First-principles data

Formula, Symmetry, Theory, Remark, Top optical phonon [cm-1]
Ti-Nb-Mo compound TiNbMo2, No. 10, PET-OMAD-S (machine-learned potential), without LO-TO splitting, 263